Simulation summary

the study of adsorption in BEEF-vdW (on RPBE's structures) run on SrY2Rh9 (R-3m), (0001) surface finished: BEEF-vdW ensemble uncertainty in the H adsorption energy = 0.14 eV, BEEF-vdW uncertainty in the adsorption energy of CH3 = 0.16 eV, standard deviation of E_ads(H) − E_ads(CH3) over the BEEF-vdW ensemble = 0.06 eV
DFT (r2SCAN) run on MoSn15Ge32Si16 (P-4) finished: V/N = 24.5 A^3/atom
DFT (r2SCAN) run on CaAl2Te2S2 (R-3m) finished: ρ = 3.38 g/cm3, energy relative to competing phases = 9 meV per atom, cohesive energy = 4.10 eV/atom
r2SCAN+rVV10 run on BaCaSi (P-62m) finished: V/N = 32.7 A^3/atom
DFT (r2SCAN) run on Si5As6O25 (R3) finished: bulk modulus B = 75 GPa
DFT (r2SCAN) run on iron monoaluminide (P4/mmm), (102) face finished: vacuum work function = 4.39 eV
r2SCAN+rVV10 run on Mg4Pd5Sb4 (P-4m2) finished: shear modulus = 37 GPa, modulus of elasticity = 98 GPa
DFT (r2SCAN) run on LiTh2N3 (Immm), (011) face finished: γ_surf = 1.03 J m-2
G0W0 with the Wannier-Mott model (from r2SCAN) run on rock-salt zinc monosulfide (Fm-3m) (remark: estimated for the indirect exciton, with the direct one at 3.48 eV, and with the binding by the Wannier-Mott model) finished: calculated G0W0+BSE optical gap = 0.85 eV; vs experiment: ZnS (phase not stated): band gap = 3.8 eV (direct)
DFT (r2SCAN) run on Hf2O (P-3m1) finished: formation energy from the elements = -1.85 eV/atom
G₀W₀@HSE06 run on Ca2Pd3O5 (Cmmm), start: HSE06 finished: minimum direct G0W0 band gap (HSE06 starting point) = 1.31 eV, minimum direct gap minus fundamental gap (G0W0 on HSE06) = 0.00 eV
DD-r2SCANH run on Mg4V2O9 (P-3c1) finished: DD-r2SCANH minimum direct gap minus fundamental gap = 0.05 eV
DFT (PBEsol) run on RuOs (Pmma) finished: shear modulus = 249 GPa, modulus of elasticity = 616 GPa
DFT (r2SCAN) run on Th2Pt2In (P4/mbm) finished: ρ = 13.34 g/cm3, energy relative to competing phases = -29 meV per atom, cohesive energy = 6.33 eV/atom, D(EF) = 0.63 per eV per atom
r2SCAN+rVV10, against HSE06's band edges run on InAl6Sb7 (P63), interstitial H finished: donor level below the CBM = 1.10 eV, acceptor charge transition level referenced to the VBM = 0.41 eV, deepest defect level measured from the nearest band edge = 0.41 eV, E_f(H_i⁺, EF = E_VBM) = 1.47 eV
DFT (r2SCAN) run on BaCa (P4/mmm) finished: site magnetic moment (max.) = 0.23 μB, volume magnetization μ0M = 0.00 T, unsigned degree of spin polarisation at EF = 0.00 %, ferromagnetic stabilization energy relative to the lowest competing magnetic order = -18 meV per magnetic atom
DFT (r2SCAN) run on iron disilicide (Cmce), hydrogen interstitial (remark: may include the filling of a band) finished: interstitial hydrogen binding energy = -0.80 eV
DFT (r2SCAN) run on Zr2TaN3 (I4/mmm) finished: formation energy from the elements = -1.60 eV/atom
DFT (r2SCAN) run on CuHf4Se4S4 (F-43m) finished: formation energy from the elements = -1.50 eV/atom
DFT (r2SCAN) run on TiPt2Cd (I4/mmm), (112) surface finished: vacuum work function = 4.39 eV
DFT (r2SCAN) run on Na2Ge2O3 (I213) finished: V/N = 14.5 A^3/atom
hybrid DFT (HSE06) run on BaCa5YBi2AlO6 (Cmcm) finished: calculated Eg = 1.74 eV
r2SCAN+rVV10 run on Cu4Hf3S8 (P4332) (remark: with most of the surface rearranged) finished: average surface energy γ_avg of the Wulff particle = 0.65 J m-2, fraction of the Wulff shape covered by the predominant {hkl} family = 65 %, equilibrium crystal shape (ECS) flatness = 1, elongation of the equilibrium crystal shape = 1, equilibrium morphology sphericity = 0.94, formation energy of a 5-nanometer particle = -1.065 eV/atom
DFT (LDA) run on Sb7Te (P3m1), (10-10) face finished: γ_surf = 0.35 J m-2
r2SCAN+rVV10 run on Mg7Zn8AlOF31 (Cmm2) finished: ρ = 4.17 g/cm3, energy relative to competing phases = 19 meV per atom, cohesive energy = 4.47 eV/atom
DFT (r2SCAN) run on LaGdSiO5 (P21/c) finished: ρ = 6.09 g/cm3, energy relative to competing phases = -8 meV per atom, cohesive energy = 6.95 eV/atom
DFT (r2SCAN) run on CrMnPt2 (P4/mmm) finished: shear modulus = 112 GPa, modulus of elasticity = 280 GPa
DFT (r2SCAN) run on Zr2Mo3C5 (P-6m2), (20-23) surface finished: γ_surf = 2.73 J m-2
r2SCAN+rVV10 run on Sr7V4O17 (R-3m) finished: formation energy from the elements = -3.09 eV/atom
r2SCAN+rVV10 run on Li10PbHg5Sn4Te20 (I222), copper interstitial (remark: with one Li atom pushed out of its site) finished: ΔV on adding one Cu atom = 2.4 Å3
DFT (r2SCAN) run on Ta5Nb3C4 (Pm) finished: formation energy from the elements = -0.66 eV/atom
DFT (PBEsol) run on Sr4Ag3As4 (P63/mmc) finished: V/N = 25.6 A^3/atom